First-principles data

Ta-doped Mo(110) (one substitutional dopant, site 4.4 Å below the surface) was studied in BEEF-vdW on rescaled rev-vdW-DF2 geometries (remark: the same calculation in rev-vdW-DF2 missed its lab check on pure metals), where its substitution energy E_sub (Ta on the Mo site, elemental solid reference states) equals -0.54 eV.